Simulation summary

Calculations on Li6Ac2AsP3 (Cm) with PBEsol yield a harmonic mean of the directional hole effective masses of 0.389 m0, a G_VRH of 41.71 GPa, an isotropic Young's modulus in the Voigt–Reuss–Hill (VRH) scheme of 99.91 GPa, a highest phonon frequency at q = 0 for the cell used in the calculation of 429.0 cm⁻¹, a mixing enthalpy with respect to P-3m1 Li3AcP2 and P-3m1 Li3AcAs2 of 2.032 meV/atom and a VRH Poisson's ratio of 0.198.
Calculations on a neutral vacant Fe site (Va_{Fe}) (site 1 of 4) in AlFe8Ti3 (P3m1) (36-atom supercell, referenced to the pure elements) with SevenNet-0 (machine-learned potential) yield a formation energy E_f of 1.6 eV.
With HSE06, we obtain for AuBaSiZn2 (I4mm) a density of states within about 0.2 eV of the Fermi energy of 0.314 states/eV per atom.
With WC, we obtain for Al-site Si (Si_{Al}) in AlB2N3 (P6_3mc) (Si doping level: 25%) a net spin magnetization integrated over the cell of 0.905 μ_B and a highest spin magnetic moment among all atomic sites of 0.176 μ_B.
Calculations on a (110)-oriented Ru2VZn surface (Fm-3m) (6.3-Å-thick slab) with r2SCAN yield a surface energy σ of 2.4 J m-2.
With PBEsol, we obtain for CaMgRu2O6 (P312) (remark: not the ground state) a magnetic moment of 0.1 Bohr magnetons per atom.
With sX-LDA, we obtain for Hf-site Ti (Ti_{Hf}) in a sheet of HfS2 (Ti doping level: 11.1%) a calculated largest gap near EF of 1.367 eV and a calculated occupied-unoccupied gap of 1.367 eV.
Calculations on Nb substituting for Zr in Zr2Si (I4/mcm) (1 in 16) with SCAN yield a density of states within about 0.4 eV of the Fermi energy of 0.510 states/eV per atom.
Calculations on AlBNSb (P3m1) with PBEsol yield a volume per atom of 14 Å³ per atom.
Calculations on Ca-site Na (Na_{Ca}) in CaGeSr (F-43m) (1 of 8 replaced) with optB88-vdW (remark: doubtful: the moment doesn't fit the electron count, so bands are partly filled on this k-mesh) yield a net spin magnetization integrated over the cell of 0.854 μ_B and a highest spin magnetic moment among all atomic sites of 0.116 μ_B.
With HSE06, we obtain for neutral antisite Se on the S sublattice (Se_{S}) (site 2 of 5) in HgS5Se2Zn6 (R3m) (42-atom supercell) a calculated largest gap near EF of 1.235 eV and a calculated occupied-unoccupied gap of 1.235 eV.
Calculations on AuScSn (P6_3mc) with GAM yield a density of states within about 0.2 eV of the Fermi energy of 0.249 states/eV per atom.
With PBEsol, we obtain for a (10-10)-oriented NiAs-type NbS surface (P6_3/mmc) (8.5-Å-thick slab) a density of states within about 0.2 eV of the Fermi energy of 0.599 states/eV per atom.
Calculations on a (010)-oriented Na2PtS2 surface (Immm) (13.2-Å-thick slab) with LDA (remark: doubtful: it includes the strain energy of another functional's geometry) yield a surface energy σ of 0.4 J m-2.
With TPSSh, we obtain for beta-C2CdO4 a calculated largest gap near EF of 4.656 eV and a calculated occupied-unoccupied gap of 4.656 eV.
Calculations on Os substituting for Fe in FeAl3 (P42/mnm) (1 in 8) with mBEEF yield a ΔE_sub of -0.5 eV.
Calculations on Hf2S10Sn2Zr (Cm) with SG4 yield a calculated largest gap near EF of 0.462 eV and a calculated occupied-unoccupied gap of 0.462 eV.
Calculations on Tl-site In (In_{Tl}) in I2RbTl (R-3m) (1 of 7 replaced) with HISS yield a calculated largest gap near EF of 3.614 eV and a calculated occupied-unoccupied gap of 3.614 eV.
Calculations on neutral antisite Te on the Tl sublattice (Te_{Tl}) (next to 12 Te and 2 Tl) in SnTe5Tl2 (Fmmm) (32-atom supercell, referenced to the pure elements) with HSE06 (remark: doubtful: it includes the strain energy of another functional's geometry) yield a formation energy E_f of 2.2 eV.
With HSE06, we obtain for Rh-site Fe (Fe_{Rh}) in In2LaRh (Cmcm) (1 of 8 replaced) a ΔE_sub of 3.7 eV.
Calculations on a (11-20)-oriented C4MoW3 surface (P-6m2) (7.2-Å-thick slab) with optPBE-vdW (remark: doubtful) yield a density of states within about 0.2 eV of the Fermi energy of 0.396 states/eV per atom.
With r2SCAN, we obtain for a (100)-oriented As4In5P surface (Imm2) (6.4-Å-thick slab) a valence band maximum below the vacuum level of 5.2 eV.
With LDA, we obtain for O-site C (C_{O}) (site 2 of 4) in CaGa4O7 (C2/c) (C doping level: 3.57%) a calculated largest gap near EF of 1.165 eV and a calculated occupied-unoccupied gap of 1.165 eV.
With PBEsol, we obtain for B2NP (R3m) a lowest zone-center optical phonon frequency (negative if imaginary) of 190.9 cm⁻¹.
With PBEsol, we obtain for the (11-20) surface of LaAuSn (P63mc) (9.5 Å film) an E_vac − EF of 3.5 eV.
Calculations on CdTe2Zn (Pmc2_1) with PBEsol yield a volume per atom of 31 Å³ per atom.
With SCAN+rVV10, we obtain for the (100) surface of NbRuNiAl (I-4m2) (8.0 Å film) a calculated E_gap of 0.0 eV.
With r²SCAN+SOC, we obtain for a (100)-oriented PdRh2 surface (I4/mmm) (4.0-Å-thick slab) a density of states within about 0.2 eV of the Fermi energy of 1.806 states/eV per atom.
Calculations on Pt-site Pd (Pd_{Pt}) in Ir2La6NiPt (R3) (1 of 4 replaced) with r2SCAN yield a lattice parameter along the a axis of 7.206 Å, a c lattice constant of 19.88 Å, a ⟨d⟩ from the doped site to its 7 NNs of 3.008 Å and a change in cell volume per atom of -0.082 %.
Calculations on B2 AlPd with optB88-vdW yield a density of states within about 0.4 eV of the Fermi energy of 0.307 states/eV per atom.
With BEEF-vdW, we obtain for Pd-site Fe (Fe_{Pd}) in PdS6Ta2 (C2/m) (1 of 5 replaced) a density of states within about 0.4 eV of the Fermi energy of 0.171 states/eV per atom, a spin polarisation near the Fermi level of -30.25 %, a net spin magnetization integrated over the cell of 2.082 μ_B and a highest spin magnetic moment among all atomic sites of 2.115 μ_B.
With r²SCAN+SOC, we obtain for a (110)-oriented simple cubic Po surface (11.7-Å-thick slab) (remark: doubtful: it includes the strain energy of another functional's geometry) a surface energy σ of 0.2 J m-2.